Calculations on Ti₄InN₂S [P6̄m2, No. 187] with HSEsol yield a density of states N(E) averaged over approximately EF ± 0.4 eV of 0.392 states/eV per atom.

With v2-sregTM, we obtain for intermetallic ZrInAl₂ [I4̄m2, No. 119] a density of states N(E) averaged over approximately EF ± 0.4 eV of 0.356 states/eV per atom.

Calculations on intermetallic Ca₃Zn₂Cd₂ [Immm, No. 71] with HSE06 hybrid DFT yield a density of states N(E) averaged over approximately EF ± 0.4 eV of 0.546 states/eV per atom, a G_Hill of 15.73 GPa, a modulus of elasticity (Hill average) of 40.32 GPa, a largest normal-mode wavenumber at the simulation cell's Brillouin-zone center of 186.3 cm⁻¹, a Ca₃Zn₄–Ca₃Cd₄ mixing energy (Immm endmembers as reference) of -2.402 meV/atom and a Poisson's ratio (Voigt–Reuss–Hill average) of 0.282.

With OFR2, we obtain for the gold bismuth arsenide AuBi₂As [R3m, No. 160] (remark: doubtful: it includes the strain energy of another functional's geometry) a formation energy of 0.1 eV atom⁻¹.

Calculations on the copper silver cadmium iodide Cu₃AgCd₂I₈ [C2, No. 5] with HSE06 hybrid DFT yield a mean atomic volume of 36 Å3/atom.

With r2SCAN+D3(BJ), we obtain for In substituting for Ag (site 1 of 3) in SrMg2Ag9 [C2/m] (1 in 27) a density of states N(E) averaged over approximately EF ± 0.4 eV of 0.340 states/eV per atom.

Calculations on an intermetallic CoAuAgSn₂(112̄0) slab [P3m1, No. 156] (4.3 Å thick) with HSE06 hybrid DFT (remark: doubtful) yield a spin polarisation near the Fermi level of 5.40 %.

Calculations on an intermetallic Ba₂AgCu(112̄0) slab [R3m, No. 160] (9.2 Å thick) with r2SCAN meta-GGA yield a surface energy σ of 0.5 J/m2.